{"formula": "RuLaNaH₆", "sg": "F4̄3m", "case": "neutral native hydrogen interstitial (Hᵢ), simulation box of 72 atoms", "xc": "HSE", "calculated widest gap near the Fermi level [eV]": 3.416, "calculated gap between filled and empty levels [eV]": 0.000}
{"formula": "RbKAgP", "sg": "Amm2", "case": "neutral Ag-on-Rb antisite, 32-atom cell", "xc": "r²SCAN", "mean outward shift of the defect site's first shell of neighbours [Å]": -0.143, "largest shift of a host atom [Å]": 0.631}
{"formula": "TaNb2Mo2Si10", "sg": "Fmmm", "xc": "r²SCAN", "formation energy [eV per atom]": -0.4}
{"formula": "SnGa4O7", "sg": "Pmn21", "case": "Ge substituting for Sn, 1 in 4", "xc": "HSE", "calculated widest gap near the Fermi level [eV]": 3.938, "calculated gap between filled and empty levels [eV]": 3.938}
{"formula": "Pt₃Ru", "sg": "P4/mmm", "case": "(110) surface, t_film = 5.8 Å", "xc": "PET-MAD-S 1.6 (machine-learned potential)", "surface energy [J/m²]": 2.3}
{"formula": "CrBaS₃", "sg": "P6₃/mmc", "xc": "r²SCAN", "net magnetic moment [μB per atom]": 0.4}
{"formula": "CsI2Br", "sg": "Pnma", "xc": "GW (G0W0 from r2SCAN)", "calculated widest gap near the Fermi level [eV]": 4.056, "calculated gap between filled and empty levels [eV]": 4.056}
{"formula": "NiMoSrP₂", "sg": "I4̄m2", "case": "(100) surface, t_film = 7.8 Å", "xc": "GGA-PBEsol", "work function [eV]": 4.0}
{"formula": "Sn₃ZrS₆Se₂", "sg": "P3m1", "case": "arsenic-on-sulfur substitution (As_S) (site 4 of 6), site fraction 1/18", "xc": "DFT-LDA", "calculated gap between filled and empty levels [eV]": 0.000}
{"formula": "Sn₃PbTe₂Se₂", "sg": "Cmmm", "xc": "GGA-PBEsol", "elastic Debye temperature [K]": 222.6}
{"formula": "Hg₃Pd₄Ta₂", "sg": "C2/m", "xc": "GGA-PBEsol", "mean distance from Hg to its 12 nearest neighbours [Å]": 2.892}
{"formula": "rock-salt BaO", "case": "germanium-on-oxygen substitution (Ge_O), site fraction 1/27", "xc": "r²SCAN", "substitution energy [eV]": 7.9}
{"formula": "VNbLu₂O₈", "sg": "I4̄m2", "xc": "HSE06+BSE", "reflectance at 589 nm [%]": 12.65, "refractive index at 589 nm": 2.104}
{"formula": "Fr2TaOCl5", "sg": "I4mm", "case": "(100) surface, 7.1 Å film", "xc": "GGA-PBEsol", "surface energy [J/m²]": 0.1}
{"formula": "La₅BaSb₆", "sg": "C2/m", "case": "(010) surface, t_film = 6.9 Å", "xc": "GGA-PBEsol", "surface energy [J/m²]": 1.1}
{"formula": "ZrLa₂SrO₆", "sg": "R3", "xc": "r2SCAN+D3(BJ)-ATM", "formation energy [eV per atom]": -3.6}